First-principles data

Q: What does r2SCAN give for an O atom (bonded to 2 In and 1 Ga; 3.22 Å from the defect) at an O vacancy (charge 0; the missing O was bonded to 2 In and 1 Ga; nearest metals Ga at 1.7 Å, In at 1.9 Å, In at 2.7 Å, In at 3.5 Å and In at 3.6 Å) in amorphous InGaZnO4 (remark: such values missed their lab check; a learned potential made the glass)?
A: The ¹⁷O quadrupolar coupling constant C_Q is 5.50 MHz and the η (EFG) is 0.58.